v2-sregTM predicts that monoclinic BiCd2Ag3O6 (010) [C2/m] (15.2 Å film) (remark: doubtful) has a vacuum work function of 5.0 eV.
r2SCAN+D3(BJ) predicts that V_Bi^× (6-fold site) in a sheet of Bi2Te3 (30-atom cell) (remark: doubtful) has a vacuum work function of 4.0 eV.